Computed values

At the r²SCAN level, Ga<sub>2</sub>SiS (#122) shows a mean Bader atomic volume of gallium of 17.8 Å³, a mean Bader atomic volume of silicon of 23.6 Å³ and a mean Bader atomic volume of sulfur of 26.8 Å³.
At the r2SCAN+U level, Ta<sub>2</sub>Fe<sub>2</sub>O<sub>7</sub> (#12) shows a hole effective mass along the b axis of 5.5 m_0.